When thermal ALD of Rh on Rh(111) from RhCp(CO)2, then H2 (doses: 10 Pa for 2 s then 100 Pa for 10 s, with 5 s purges) is calculated with a mean-field microkinetic model on optB88-vdW//rev-vdW-DF2 (worse than guessing on published processes) (remark: this model missed its lab check; the model has no sink for the precursor's carbon, so any that stays limits growth), the lower bound of the atomic layer deposition temperature window, scanned over 50–400 °C is 325 °C.